Calculated properties

transition-state theory on rev-vdW-DF2//r2SCAN+rVV10 predicts that the reaction Ru(tmm)(CO)3 → Ru(tmm)(CO)2* + CO (Ru(tmm)(CO)3 = tricarbonyl(trimethylenemethane)ruthenium) at a full inhibitor layer of (dimethylamino)dimethyl(octyl)silane (bound by SiMe2(nOct)(NMe2) + H* → SiC10H23* + C2H7N; 0.7 per nm²) on methylated amorphous SiO$_{2}$ as a model for SiOCH, with 2.8 Si–CH$_{3}$ nm⁻² and 1.4 OH nm⁻² (1.45 nm² surface unit cell, gas-phase pressure of 10 Pa) (remark: not checked against measurements; one patch of a glass that a learned potential made; the slab may have a lower form; with estimated vibrations) has an activation energy of the reaction from the adsorbed state, from the local Arrhenius slope at 250 °C of 2.01 eV, a log10 of the rate constant from the adsorbed state in s⁻¹ at 250 °C of -6.3, a log10(k_−1/s⁻¹) for the reverse step at 250 °C of 9.7, an Arrhenius activation energy for product desorption into the gas phase at 250 °C of 0.16 eV, a decadic logarithm of the rate constant for release of the gaseous product from the surface in s⁻¹ at 250 °C of 12.4 and a log10 of the reaction probability per surface collision at 250 °C of -20.2.